DFT results

r2SCAN meta-GGA predicts that Hf$_3$Ti$_2$MoN$_6$ (Pm) ((010) plane strained biaxially by -0.8%) has a distance from N to its farthest first-shell neighbor of 2.300 Å and an ε$_⊥$ (normal to the (010) plane) of 0.548 %.
GGA-PBEsol predicts that La$_2$Pd$_2$ZnSn (Pc) ((100) plane strained biaxially by +1.2%) has an a-axis length of 5.776 Å, a length of lattice vector b of 5.936 Å, a length of lattice vector c of 8.708 Å, a ρ of 8.204 g/cm^3, a mean distance to the closest neighbouring atom of 2.729 Å and a minimum first-shell distance around La of 3.040 Å.
CHGNet 0.3.0 (machine-learned potential) gives Ta2GeTe (Imm2) (+3% biaxial strain in the (010) plane, other dimensions held) (remark: doubtful: it relaxed to a cell whose proportions differ from the given one's by over 8%) a ΔE vs. the undeformed cell of 26.61 meV atom⁻¹ and an avg. in-plane stress (+ = tension) of 6.683 GPa.
DFT-LDA predicts that rock-salt SiC (Fm-3m) has a density of states at the Fermi level of 0.169 states/eV per atom and a mean Fermi velocity ⟨v$_F$⟩ of 4.728 10⁵ m/s.